[r2SCAN] γ-N3Nb4: intermediate-to-maximum principal plasma frequency ratio = 1, solar absorptance of a flat surface = 37 %, luminous transmittance in daylight (10 nm film) = 16 %, negative of the ratio of the real to the imaginary part of the permittivity at 633 nm = 0.21, R at 633 nm = 64 %, reflectivity difference ΔR between polarisations at λ = 633 nm = 3 points
[r2SCAN] Ti4Ni4Si7 (I4/mmm): intermediate-to-maximum principal plasma frequency ratio = 0.72, solar absorptance of a flat surface = 46 %, luminous transmittance in daylight (10 nm film) = 25 %, negative of the ratio of the real to the imaginary part of the permittivity at 633 nm = 0.00, R at 633 nm = 52 %, reflectivity difference ΔR between polarisations at λ = 633 nm = 6 points
[r2SCAN] Ti10HgPbSb4 (I422): intermediate-to-maximum principal plasma frequency ratio = 0.39, solar absorptance of a flat surface = 48 %, luminous transmittance in daylight (200 nm film) = 0.00 %, negative of the ratio of the real to the imaginary part of the permittivity at 555 nm = 0.00, R at 555 nm = 42 %, reflectivity difference ΔR between polarisations at λ = 555 nm = 0 points
[r2SCAN] Ta4GaSi (P4/mcc): intermediate-to-maximum principal plasma frequency ratio = 0.57, solar absorptance of a flat surface = 45 %, luminous transmittance in daylight (10 nm film) = 19 %, negative of the ratio of the real to the imaginary part of the permittivity at 633 nm = 0.00, R at 633 nm = 53 %, reflectivity difference ΔR between polarisations at λ = 633 nm = 6 points